DFT results

SrSn3Se4 in Pm, (110) surface; r²SCAN+rVV10; surface energy γ: 0.46 J/m2
Na2In2SiS6 in Cc, (010) surface; DFT-r2SCAN; surface energy γ: 0.37 J/m2
K2Pb2Te3 in C2/c, monoclinic; r²SCAN+rVV10; E_form: -0.78 eV/atom
Mg2TeO5(100) in C2/c, monoclinic; r²SCAN+rVV10; IP: 6.96 eV
NdCo4Ga in P6/mmm, hexagonal; DFT-r2SCAN; atomic volume: 14.9 Å³ per atom
TaWB(041) in Cmcm, orthorhombic, slab: large; RPBE; CO adsorption energy using the revised PBE functional of Hammer, Hansen and Nørskov: -1.90 eV
Ba15Cu8VO24 in C2, monoclinic; r²SCAN+U; ρ: 6.10 g/cm3; E_compound − E_competing phases: 92 meV per atom
Sc3SnB in Pm-3m, cubic; r²SCAN+rVV10; E_surf for the lowest-energy termination of the most easily formed face: 1.18 J/m2; work function Φ for the most stable facet and termination: 3.84 eV
LiBa3Ir2O9 in P63/mmc; DFT-PBEsol; maximum on-site magnetic moment: 0.43 μB; μ_0M_s: 0.00 T; magnitude of the spin polarization at the Fermi level: 0.00 %; ferromagnetic stabilization energy relative to the lowest competing magnetic order: -18 meV per magnetic atom
SrMg9Al3 in C2/m, monoclinic; DFT-r2SCAN; atomic volume: 22.6 Å³ per atom
Pa2Os6B in Fm-3m; r²SCAN+rVV10; ρ: 19.28 g/cm3; E_compound − E_competing phases: -64 meV per atom; cohesive energy: 8.34 eV/atom; DOS(E_F): 0.49 per eV per atom
Bi2Nb3S6 in P63/mcm, hexagonal; r²SCAN+rVV10; lowest antisite pair formation energy: 7.25 eV
Hf3Al3C in Fd-3m, cubic; DFT-r2SCAN; ρ: 9.10 g/cm3; E_compound − E_competing phases: 84 meV per atom; cohesive energy: 5.94 eV/atom; DOS(E_F): 0.66 per eV per atom
LaAgAl2 in R-3m, rhombohedral; DFT-r2SCAN; shear modulus: 36 GPa; Young modulus: 93 GPa
Zn15Ge16AsP32 in I-4, tetragonal, spin-unpolarized; DFT-r2SCAN; ρ: 4.14 g/cm3; cohesive energy: 3.28 eV/atom; DOS(E_F): 0.112 per eV per atom
Sc8Te(301) in I4/mmm, tetragonal; r²SCAN+rVV10; E_vac − E_F: 3.68 eV